DFT results

Task: estimate the r2SCAN+rVV10 result for BaZn₂ (space group Imma).
Answer: shear modulus 10 GPa and Young's modulus 28 GPa